Computed values

- gaseous SnCl3(SMe), name: trichloro(methanethiolato)tin: ωB97X-D3(BJ) shortest distance from the central tin atom to a ligand chlorine atom 2.284 angstrom, max. central atom-ligand distance d(Sn-Cl) 2.295 angstrom, Sn–S separation 2.333 angstrom, smallest angle subtended at tin by two bonded chlorine atoms 105 deg, θ_max(Cl–Sn–Cl) 109 deg, Cl–Sn–S valence angle 111 deg
- gaseous SnCl3(SMe)⁻, doublet, anion of: trichloro(methanethiolato)tin: ωB97X-D3(BJ) shortest distance from the central tin atom to a ligand chlorine atom 2.405 angstrom, max. central atom-ligand distance d(Sn-Cl) 2.523 angstrom, Sn–S separation 2.417 angstrom, smallest angle subtended at tin by two bonded chlorine atoms 99 deg, θ_max(Cl–Sn–Cl) 151 deg, smallest Cl–Sn–S bond angle 95 deg
- gaseous SnCl3(OPh)⁻, doublet, anion of: trichloro(phenoxo)tin: ωB97X-D3(BJ) shortest distance from the central tin atom to a ligand chlorine atom 2.400 angstrom, max. central atom-ligand distance d(Sn-Cl) 2.477 angstrom, Sn–O separation 2.010 angstrom, smallest angle subtended at tin by two bonded chlorine atoms 102 deg, θ_max(Cl–Sn–Cl) 151 deg, smallest Cl–Sn–O bond angle 92 deg
- gaseous SnCl3(NC4H8), NC4H8: pyrrolidino: PBE0-D3(BJ) minimum Sn-Cl distance from the central atom to a ligand 2.301 angstrom, longest Sn-Cl bond length, centre to ligand 2.319 angstrom, Sn-L bond length (L bound through N) 1.992 angstrom, partial charge on the central Sn from IAO population analysis 1.35 e, QTAIM atomic charge q(Sn) at the central atom 2.08 e